1. NiCuAl4 [P4/mmm]: MACE-MPA-0 (machine-learned potential) G_H 51.27 GPa, Young's modulus (Voigt–Reuss–Hill average) 132.1 GPa, C11 196.8 GPa, C12 38.39 GPa, C13 67.07 GPa, C33 200.4 GPa
2. NbTiMo2 [Fm-3m]: PET-MAD-S 1.6 (machine-learned potential) G_H 39.22 GPa, Young's modulus (Voigt–Reuss–Hill average) 108.1 GPa, C11 213.4 GPa, C12 116.2 GPa, C44 33.96 GPa, Hill-averaged Poisson ratio 0.379
3. MnFePt [I4mm]: MACE-MPA-0 (machine-learned potential) G_H 70.43 GPa, Young's modulus (Voigt–Reuss–Hill average) 178.0 GPa, ω_max(Γ) of the simulation cell 210.8 1/cm
4. PdNi3Sn2Si2 [Pm]: PET-OMat-S (machine-learned potential) G_H 39.06 GPa, Young's modulus (Voigt–Reuss–Hill average) 105.5 GPa
5. ZrCu2Al [Fm-3m], on the lattice of ZrCu2Cd: MACE-MPA-0 (machine-learned potential) G_H 50.61 GPa, Young's modulus (Voigt–Reuss–Hill average) 128.1 GPa, C11 141.2 GPa, C12 65.87 GPa, C44 61.68 GPa, Hill-averaged Poisson ratio 0.265
6. AlIn3N4 [Pm-3m]: PBE G_H 108.2 GPa, Young's modulus (Voigt–Reuss–Hill average) 269.2 GPa, C11 274.1 GPa, C12 126.3 GPa, C44 139.6 GPa
7. Ba4BiSb [Cmcm]: MACE-MPA-0 (machine-learned potential) G_H 11.94 GPa, Young's modulus (Voigt–Reuss–Hill average) 30.25 GPa, ω_max(Γ) of the simulation cell 92.62 1/cm, energy per atom referenced to the I4mm atomic arrangement 3.392 meV/atom
8. PbSi9 [I-4]: PET-OMat-S (machine-learned potential) G_H 50.73 GPa, Young's modulus (Voigt–Reuss–Hill average) 124.8 GPa, C11 135.0 GPa, C12 42.56 GPa, C13 52.43 GPa, C33 127.8 GPa